DFT results

## RaBiO3 (space group R-3)
r2SCAN meta-GGA results
net magnetization: 0.00 μB/atom

## rhombohedral Ni3PdSb3 (space group #166)
r²SCAN+rVV10 results
remark: the magnetic order is undecided
net magnetization: 0.04 μB/atom

## tetragonal TiTa7Fe4Ir6Sn8 (space group #115)
DFT (PBEsol) results
net magnetization: 0.00 μB/atom

## NiMo6Te6 (space group C2/m)
r²SCAN+rVV10 results
net magnetization: 0.00 μB/atom

## hexagonal CrPt3Si2 (space group #189)
r2SCAN meta-GGA results
net magnetization: 0.00 μB/atom

## triclinic BaRuI6 (space group #2)
r2SCAN meta-GGA results
net magnetization: 0.00 μB/atom

## monoclinic MoSbO5 (space group #7)
HSE06+D3 results
net magnetization: 0.00 μB/atom

## monoclinic CaY2Te4 (space group #12)
r²SCAN+rVV10 results
net magnetization: 0.00 μB/atom

## orthorhombic Ti2NbMo (space group #71)
r2SCAN meta-GGA results
net magnetization: 0.00 μB/atom

## monoclinic Sr3LaZrNb3O12 (space group #15)
r2SCAN meta-GGA results
net magnetization: 0.01 μB/atom

## orthorhombic Ba3MgMn6Cu2As6Te2 (space group #44)
HSEsol results
net magnetization: 0.00 μB/atom

## tetragonal Co6ZnAl (space group #123)
r2SCAN meta-GGA results
net magnetization: 1.28 μB/atom

## tetragonal Fe2CoNi (space group #123)
r2SCAN meta-GGA results
net magnetization: 2.17 μB/atom

## monoclinic Sr2ThSe4 (space group #14)
r2SCAN meta-GGA results
net magnetization: 0.00 μB/atom

## tetragonal SrInAlO4 (space group #91)
r2SCAN meta-GGA results
net magnetization: 0.00 μB/atom

## monoclinic BiCuNi2O6 (space group #14)
r²SCAN+U+rVV10 results
net magnetization: 0.10 μB/atom